Simulation summary

PBEsol on HSE06 geometries predicts that Si on Hf's site next to W on Hf's site in HfZrO4 (space group Pc) (polar orthorhombic phase, Hf and Zr in alternate (001) planes, charge 0, spin 1, about C1 symmetry, nucleus: W with 7 O at 1.97 to 2.37 Å, part of the defect and with the most spin) (remark: transition-metal guests' couplings missed their lab check; the orbital term is left out, and may be large; the isotropic part lacks core polarization) has a ¹⁸³W anisotropic HFCC (A∥ − A_iso)/2 of 9.79 MHz.